DFT results

HSE06 run on HfSiO4 (space group I41/amd), lanthanum substituting for hafnium neighboring yttrium substituting for hafnium (LaHf–YHf), charge 0, spin 1, about C1 symmetry, nucleus: O with 1 Si at 1.60 Å, 1 Y at 2.29 Å and 1 La at 2.38 Å, 5.39 Å from the atom with the most spin (remark: the defect's images may have set the spin's place) finished: PAW-sphere p spin population of the atom = 0.317 electrons
HSE06 run on 4H-SiC, chlorine substituting for carbon neighboring vanadium substituting for silicon, most stable geometry for each charge state (remark: the spin is unsure; not checked against measurements) finished: V_rel (q = +1, E_F = VBM) = 15.0 Å3, defect relaxation volume in charge state +1 at E_F = E_CBM = 15.3 Å3, dΔE_f/dε for (001) in-plane biaxial strain (positive in tension), q = +1, ε_F = 0 at the VBM = -536 meV/%, strain derivative of the defect formation energy for uniaxial stress along [100] (tensile strain positive), charge state +1, E_F at the VBM, minimum over defect orientations = -217 meV/%, strain coefficient of the formation energy (tension positive) for uniaxial loading along [100] with free lateral relaxation, most positive over orientations, charge +1, Fermi level at E_V = -202 meV/%
r²SCAN+rVV10 run on shorted wurtzite-Al0.67Sc0.33N (0001) capacitor with Pt(111) as the lower and Pd(111) as the upper electrode, 8 cation planes thick, ordered alloy with zigzag chains of the rarer cation, fcc Pt and fcc Pd strained to fit the film, abrupt single-domain model, polarized away from the top interface (remark: not checked against measurements) finished: through-thickness electric field in the film (positive along P, negative against it) = 0.6 MV/cm
HSE06 run on corundum-type Ga2O3, lanthanum substituting for gallium (LaGa) (remark: a further charge may be stable) finished: most positive stable charge state = 1 e
HSE06 run on bixbyite In2O3 (space group Ia-3), zinc substituting for indium neighboring the indium vacancy (ZnIn–VIn), In sites: CN = 6 to O, d_avg = 2.18 Å, and CN = 6 to O, d_avg = 2.19 Å, M = 0 μB (q = -2), 1 μB (q = -3), metastable at q = -2 (remark: one charge is never the lowest (negative U); a lower electronic state was found; the pair isn't bound at some charges; such values missed their lab check) finished: ΔE_rel at q = -2, initial geometry q = -3 = 2.52 eV
harmonic transition-state theory on optB88-vdW//rev-vdW-DF2 run on elementary step CH3OH* → CH3* + OH* over Rh(111) in the presence of 3.0 preadsorbed PF3 species per nm², surface cell area 1.01 nm² (remark: the same calculation in rev-vdW-DF2 missed its lab check on clean surfaces' barriers) finished: log10 of the forward rate constant in s⁻¹ at 200 °C = -5.2, log10 of the forward rate constant in s⁻¹ at 300 °C = -2.0, log10 of the forward rate constant in s⁻¹ at 400 °C = 0.3, base-10 logarithm of the per-site reverse rate constant in s⁻¹ at 300 °C and unit coverages = -2.5, log10(reaction probability per collision from the gas) at 300 °C, site blocking by the layer ignored = -11.3
r2SCAN run on α-quartz SiO2 (space group P3221), Ge on Si's site next to interstitial H, net spin 0 μB at charge +1 and 1 μB at charge 0 (remark: it has rearranged away from the named sites; one charge is never the lowest (negative U); this method missed its lab check) finished: (+/0) level relative to the valence band maximum = 3.96 eV, (+/0) level's depth below the conduction band minimum = 2.64 eV
HSE06 run on wurtzite GaN (space group P63mc), Sn on Ga's site next to a vacancy of Ga, charge +1, spin 3/2, about Cs symmetry, nucleus: Ga with 4 N at 1.92 to 1.95 Å, 3.91 Å from the atom with the most spin, mean of 2 alike (remark: the ground state is unsure; the isotropic part lacks core polarization) finished: smallest-magnitude principal value of the ⁶⁹Ga hyperfine tensor = -35.4 MHz, middle principal value of A(⁶⁹Ga) by magnitude = -35.4 MHz, principal value of A(⁶⁹Ga) with the greatest magnitude = -36.6 MHz
r²SCAN-D4/SMD//B3LYP-D4 with no outer waters run on electrode reaction [MoO3F(H2O)]⁻ + H2O + H⁺ + e⁻ ⇄ [MoOF(OH)3(H2O)]⁻ (aqueous) (remark: the same calculation in ωB97M-V/SMD missed its lab check; the method's mean absolute error on like measurements is 0.26 V) finished: standard half-cell reduction potential versus SHE = -0.39 V
r²SCAN on r²SCAN+rVV10 geometries run on clean (0001) surface of β-Si3N4, surface Si atom (bonded to 3 N, and to F of the adsorbate; 0.4 Å below the adsorbate-free surface's top heavy atom) beside intact adsorbed octafluorocyclobutane, 0.67 nm⁻² coverage (remark: the surface is metastable, as it has a lower form; at best metastable, as a reacted form is lower) finished: ground-state Bader charge of Si = 3.02 e, Bader charge of Si with the core hole (hole charge included) = 2.91 e
PBE0-D3(BJ)/SMD//B3LYP-D4 run on Si–Si bond scission in Si(SiH3)2F-SiH3 (Si cluster model) by aqueous F⁻ in the presence of NH4⁺, reactants plus 3 explicit H2O, preformed etchant complex conc. 1 M, associative mechanism (remark: this method missed its lab check; B3LYP-D4 and ωB97M-V disagree, so the saddle may be misplaced) finished: free energy of activation ΔG_act (25 °C, max. rise from reactants or any prior minimum) = 88.4 kJ/mol, per-bond log10 TST rate (rate in s⁻¹) for 1 M preassociated etchant at T = 25 °C = -2.7
r2SCAN run on non-crystalline In–Ga–Zn oxide with [In]:[Ga]:[Zn] = 10:1:1, Ga atom (bonded to 4 O; 2.77 Å from the defect) at an O vacancy holding one H (charge +1; as H on metal; the missing O was bonded to 2 Ga and 1 Zn; nearest metals Ga at 1.8 Å, Zn at 1.9 Å, Ga at 2.8 Å, Ga at 3.2 Å and In at 3.5 Å) (remark: not checked against measurements; a learned potential made the glass; without the cell's charged background, about 0.2 eV higher per unit of positive charge; with the core hole its sign may differ) finished: initial-state contribution to the Ga 1s binding energy shift from the average over Ga atoms in the defect-free film = -0.20 eV, Ga 1s binding energy shift in the initial-state approximation, relative to the same atom without the defect = 0.08 eV